First-principles data

HSE predicts that monoclinic Ta2Nb9(001) surface (space group C2/m) (6.2 Å film) has an average DOS within approximately ±0.2 eV of the Fermi level of 0.725 states/eV per atom.

HSE06+D3(BJ) gives a two-dimensional crystal of monoclinic Hf2TiTe6 (space group C2/m) (1 layer) an average DOS within approximately ±0.2 eV of the Fermi level of 0.204 states/eV per atom.

TM predicts that tetragonal Zr2Rh25 (space group I4/mmm) (middle pair) (remark: doubtful: it includes the strain energy of another functional's geometry) has an energy of the pair relative to the two isolated defects of 0.008 eV.

r2SCAN+rVV10 gives rhombohedral Zr3N (space group R-3c) an average DOS within approximately ±0.4 eV of the Fermi level of 0.725 states/eV per atom.

HSE gives neutral V(Pt) (10-fold site) in trigonal Ca2Pt6Si3 (space group P31m) (33-atom cell) an average DOS within approximately ±0.4 eV of the Fermi level of 0.304 states/eV per atom.

mBEEF predicts that Be(Mg) in orthorhombic MgPt3O6 (space group Cmmm) (1 in 4) (remark: doubtful: it includes the strain energy of another functional's geometry) has a substitution energy E_sub of 2.19 eV.

HISS predicts that orthorhombic PtNi5Al6(010) surface (space group Cmmm) (18.5 Å film) (remark: doubtful: it includes the strain energy of another functional's geometry) has a surface energy per unit area of 1.85 J/m2.

r²SCAN predicts that a film with its surfaces parallel to the (10-10) planes of Y3NiIn5 (about 13 Å thick (on the ordered crystal's own axes)) has an average DOS within approximately ±0.2 eV of the Fermi level of 0.481 states/eV per atom.

PET-OMat-S (machine-learned potential) predicts that Fe(Cr) in tetragonal Zr2CrZn (space group P4/mmm) (1 in 8) has a substitution energy E_sub of -0.68 eV.

r²SCAN predicts that Ge(C) (next to 3 Nb and 1 Si) in trigonal ZrNb2Si2C5 (space group P3m1) (1 in 20) has an average DOS within approximately ±0.4 eV of the Fermi level of 0.253 states/eV per atom.

HSE gives tetragonal RuNi2Ga3(110) surface (space group P4/mmm) (8.5 Å film) (remark: doubtful: it includes the strain energy of another functional's geometry) a surface energy per unit area of 1.46 J/m2.

r²SCAN predicts that tetragonal Sr2MgAl7 (space group P-4m2) has a lattice parameter a of 4.455 Å and a lattice constant c of 11.49 Å.

rMS-RPBEl predicts that tetragonal NiSbO4 (space group I4_1md) has an average DOS within approximately ±0.4 eV of the Fermi level of 0.117 states/eV per atom, a spin polarisation near the Fermi level of 97.90 % and a maximum spin magnetic moment on a single atom of 0.978 μ_B.

PET-OMat-S (machine-learned potential) gives In(Mg) in rhombohedral MgY3Zn4 (space group R-3m) (1 in 4) a substitution energy E_sub of -0.08 eV.

rev-vdW-DF2 gives tetragonal V2Co2Au (space group P4/mbm) a theoretical bandgap of 0.00 eV.

r2SCAN+SOC gives tetragonal FrNaH2(100) surface (space group P4/nmm) (18.0 Å film) a surface energy per unit area of 0.24 J/m2.

HSE predicts that Re(Mg) in akimotoite (magnesium metasilicate) (1 in 14) (remark: doubtful: it includes the strain energy of another functional's geometry) has a substitution energy E_sub of 8.00 eV.

HSE predicts that scheelite-type scandium orthovanadate(001) surface (space group I4_1/a) (10.5 Å film) has a mean distance to the closest neighbouring atom of 1.773 Å, a distance between the top and bottom atomic planes of the slab of 9.786 Å and a min. internuclear distance of 1.675 Å.

MACE-MPA-0 (machine-learned potential) gives orthorhombic Hf4O(010) surface (space group Fdd2) (13.9 Å film) a surface energy per unit area of 2.15 J/m2.

HSEsol+SOC predicts that the (101) surface of Rb2TeCl2Br4 (space group I4/m) (12.2 Å film) has an electron affinity of 3.80 eV.

PET-MAD-S 1.6 (machine-learned potential) predicts that monoclinic Sc6As3Sb2Bi (space group C2/m) has a volume of 23.1 Å^3/atom.

GGA-PBEsol predicts that Ag(Cd) (next to 4 S) in monoclinic CdZn2S2Se (space group Cm) (1 in 6) (remark: doubtful) has a net magnetic moment of the simulation cell (spin only) of 0.161 μ_B and a maximum spin magnetic moment on a single atom of 0.025 μ_B.

GGA-PBEsol predicts that Ge(P) in monoclinic KNbP2O8 (space group C2/c) (1 in 8) has a net magnetic moment of the simulation cell (spin only) of 1 μ_B and a maximum spin magnetic moment on a single atom of 0.517 μ_B.

GGA-PBEsol gives tetragonal LaY2Cu(110) surface (space group P4/mmm) (7.4 Å film) a work function Φ of 3.09 eV.